Compound	Case	Theory	Remark	Result
amorphous In-Ga-Zn oxide (In:Ga:Zn = 2:1:2)	O atom (bonded to 3 In; 3.89 Å from the defect) at an O vacancy holding one H (charge -1; as H on metal; the missing O was bonded to 1 In, 1 Ga and 2 Zn; nearest metals Ga at 1.5 Å, In at 1.9 Å, Zn at 2.2 Å, In at 3.0 Å and In at 3.6 Å)	LAK on r2SCAN geometries	such values missed their lab check; a learned potential made the glass; metals trap two of the electrons, and in HSE06 such forms are almost never as stable as charge +1	¹⁷O quadrupolar coupling constant C_Q 4.40 MHz
clean p(2×2) Si(100) with tilted (buckled) surface dimers and adsorbed CF<sub>2</sub>	coverage 0.85 per nm², intact	r2SCAN+rVV10	-	E<sub>def</sub>(surface) 0.34 eV; molecular deformation energy on adsorption 0.16 eV; interaction energy of the deformed adsorbate and surface -3.11 eV; nonlocal vdW term of the adsorption energy -0.14 eV; ΔZPVE upon adsorption 0.08 eV; harmonic wavenumber of the highest-frequency adsorbate mode 1093 cm^-1
free pair of neutral bromine and palladium atoms	lowest electronic state found, head-on collision, by centre-of-mass energy	scalar-relativistic ωB97M-V	not checked against measurements	r<sub>min</sub> at 1 eV 1.851 angstrom; r<sub>min</sub> at 3 eV 1.762 angstrom; r<sub>min</sub> at 10 eV 1.590 angstrom; r<sub>min</sub> at 30 eV 1.379 angstrom; r<sub>min</sub> at 100 eV 1.123 angstrom; r<sub>min</sub> at 300 eV 0.897 angstrom
HF<sub>2</sub>⁻ attack on SiH(GeH<sub>3</sub>)<sub>2</sub>–H (molecular model of SiGe) in water with rupture of the Si–H bond	3 further explicit waters, etchant at 1 mol/L, associative path	PBE0-D3(BJ)/SMD//B3LYP-D4	this method missed its lab check	Gibbs free energy barrier at 25 °C (largest rise from the reactants or any preceding minimum) 80.0 kJ/mol; log10(k<sub>Eyring</sub>/s⁻¹) per bond at 25 °C with 1 mol/L etchant -1.2
AlN(0001) with a mixed 3:1 NH<sub>2</sub>:NH<sub>3</sub> termination, one group on every top Al atom	reaction N-H* + MoCl5 → N-MoCl4* + HCl, 1.00 nm² cell	HSE06-D3(BJ)//r2SCAN+rVV10	r2SCAN+rVV10 missed its lab check on barriers; a lower path may exist; a proton moves first, over the path's highest saddle; other bonds change too; the polar slab has an unscreened field	transition-state energy (relative to the separated reactants, after a proton's move) -0.90 eV
InGaZnO<sub>4</sub> with an amorphous structure	O atom (bonded to 1 In and 2 Ga at 1.87 to 2.29 Å), defect-free, quenched sample 4	DFT (r2SCAN)	such values missed their lab check; a learned potential made the glass	¹⁷O quadrupolar coupling constant C_Q 4.82 MHz; quadrupolar asymmetry 0.12
hawleyite (CdS)	Ti substituting for Cd	DFT (r2SCAN)	the spin is unsure	number of unpaired electrons in the +2 charge state 0.0; number of unpaired electrons in the +1 charge state 1; number of unpaired electrons in the 0 charge state 2; local magnetic moment on the Ti atom in charge state +1, within its PAW sphere 0.89 μB; local magnetic moment on the Ti atom in charge state 0, within its PAW sphere 1.57 μB
gas-phase reaction MoCl5(SMe2) → MoCl5 + Me2S	-	ωB97M(2)//PBE0-D3(BJ)	this method missed its lab check	enthalpy of bond dissociation at 298 K 88.3 kJ/mol
GaN	Zr substituting for Ga, charge +1, no free-carrier scattering, 1e20 defects/cm³, averaged over directions	r2SCAN + T-matrix and Boltzmann transport	this method missed its lab check on dopants that give free carriers; the defect's scattering is probably a little low	relative reduction in κ<sub>ph</sub> (300 K) 36 %; added lattice thermal resistivity Δ(1/κ<sub>L</sub>) at 300 K 2.4 m K/kW
gaseous Al(GeH3)Cl2	name: dichloro(germyl)aluminium	ωB97M-V without VV10//ωB97X-D3(BJ)	not checked against measurements	orientationally averaged static electronic polarizability 13.2 Å³
gaseous Ru(CO)3(PH3)	name: tricarbonyl(phosphine)ruthenium	binary-encounter-Bethe (BEB) theory on Hartree-Fock orbitals with an ωB97M-V threshold	not checked against measurements; Hartree-Fock's electronic state may differ from DFT's	total electron-impact ionization cross section at the peak 17.7 Å²; electron impact energy at maximum σ<sub>ion</sub> 82 eV
aqueous [TiF(OH)(H2O)4]²⁺	octahedral, singlet	B3LYP-D4/C-PCM with 12 explicit outer waters	a structure keeps a stray imaginary mode	average titanium–fluorine bond length 1.814 angstrom; mean Ti–O(hydroxo) distance 1.746 angstrom; average Ti–O<sub>w</sub> bond distance 2.084 angstrom; n<sub>HB</sub> donated to outer-shell waters 9; number of solute–outer water hydrogen bonds with the solute as acceptor 1